We ran r2SCAN+rVV10 on monoclinic RbKCrS3 (C2/c) and found that its mean Bader basin volume (Rb) is 28.9 Å³, its mean Bader basin volume (K) is 21.0 Å³, its mean Bader basin volume (Cr) is 10.1 Å³ and its mean Bader basin volume (S) is 32.5 Å³.
When RbZnScCl6 (P-31c) is calculated with r2SCAN+rVV10, the distance to the next valence band is 0.00 eV.
When triclinic MnSb4O12 (P1) is calculated with HSE06, the sizes of the largest moments within atomic spheres (Mn) is 2.58 μB.
When La6CoRuIn2 (Fm-3m) is calculated with r2SCAN, the states at the Fermi level is 0.91 per eV per atom.
When trigonal Rb2CoAgH6 (P-3m1) is calculated with r2SCAN, the elastic constant (C11) is 38.4 GPa, the elastic constant (C12) is 13.9 GPa, the elastic constant (C13) is 2.3 GPa, the elastic constant (C33) is 125 GPa, the elastic constant (C44) is 4.7 GPa and the elastic constant (C14) is -0.4 GPa.
When orthorhombic Eu2RhCuIn4 (Amm2) is calculated with r2SCAN, the formation energy is -0.54 eV per atom.
When rhombohedral SrMgAg4In2 (R-3m) is calculated with r2SCAN, the mean Bader charge (Sr) is 1.40 e, the mean Bader charge (Mg) is 1.57 e, the mean Bader charge (Ag) is -0.75 e and the mean Bader charge (In) is 0.02 e.
When orthorhombic Fr2Ni3S4 (Fmmm) is calculated with r2SCAN+rVV10, the formation energy is -0.87 eV per atom.
We ran r2SCAN+rVV10 on triclinic BiHgCl3 (P-1) and found that its formation energy is -0.94 eV per atom.
When monoclinic Tl2GeCl4F2 (C2/m) is calculated with r2SCAN+rVV10 shifted to the HSE06 gap, the refractive index at long wavelengths is 1.94, the electronic permittivity is 3.77, the refractive index at 589 nm is 1.99, the birefringence at long wavelengths is 0.119, the birefringence at 589 nm is 0.133 and the Abbe number is 29.
When rhombohedral YScAs2 (R-3m) is calculated with r2SCAN, the elastic constant (C11) is 160 GPa, the elastic constant (C12) is 43.6 GPa, the elastic constant (C13) is 54.9 GPa, the elastic constant (C33) is 148 GPa, the elastic constant (C44) is 69.5 GPa and the elastic constant (C14) is 16.4 GPa.
When rhombohedral SrSiH (R-3m) is calculated with r2SCAN, the states at the Fermi level is 0.17 per eV per atom.
When rhombohedral Rh3SnB (R-3m) is calculated with r2SCAN, the reflectance (450 nm) is 63 %, the reflectance (550 nm) is 59 %, the reflectance (633 nm) is 60 % and the reflectance (650 nm) is 61 %.
We ran r2SCAN on hexagonal HfFe3Ge2 (P63/mmc) and found that its resistivity times mean free path along worst axis is 25.3 ×10⁻¹⁶ Ω m².
We ran r2SCAN on tetragonal Li4MgPt2Zn (P-4m2) and found that its unscreened plasma energy of free electrons is 5.27 eV, its least unscreened plasma energy over polarisations is 5.01 eV, its lowest plasmon is 7.02 eV, its plasmonic quality −ε1/ε2 at 633 nm is 1.1, its sunlight absorbed by an opaque piece is 28 % and its daylight through a 10 nm film is 35 %.
We ran r2SCAN on orthorhombic Pt2Ga (Pnma) and found that its absorption of a small sphere in water (400 to 700 nm) is 16 μm²/μm³ and its absorption of a small sphere in water (700 to 1350 nm) is 3.8 μm²/μm³.
We ran r2SCAN on tetragonal SrMg2InGa (I4mm) and found that its field gradient Vzz (Sr) is 2.97 ×10²¹ V/m², its field gradient's asymmetry (Sr) is 0.00, its quadrupole coupling size (Sr) is 21.9 MHz, its highest NQR line (Sr) is 3.65 MHz, its field gradient Vzz (Mg) is 0.47 ×10²¹ V/m² and its field gradient's asymmetry (Mg) is 0.26.
We ran r2SCAN on cubic NiPdIn2 (Fm-3m) and found that its wavelength (dip in reflectance) is 680 nm and its reflectance (dip in reflectance) is 37 %.
When hexagonal Tl3POS3 (P63) is calculated with r2SCAN+rVV10, the formation energy is -0.78 eV per atom.
We ran r2SCAN on cubic KSrYWO6 (F-43m) and found that its volume is 14.2 Å³ per atom.
When cubic HfZrAl4 (F-43m) is calculated with r2SCAN, the states at Fermi level with spin-orbit coupling is 0.18 per eV per atom and the cohesive energy with spin-orbit coupling is 4.88 eV/atom.
When DyTaO4 (C2/c) is calculated with r2SCAN (remark: 4f levels left out), the gap slope with pressure is 1.1 meV/GPa, the calculated gap slope with log volume is -0.19 eV, the calculated least direct gap slope with log volume is 0.84 eV and the hydrostatic bulk modulus is 167 GPa.
We ran r2SCAN on AgAs2O6 (C2/m) (remark: elastically unstable) and found that its density is 5.94 g/cm³.
When NaAgPtBr6 (P-31c) is calculated with r2SCAN+rVV10, the volume is 26.7 Å³ per atom.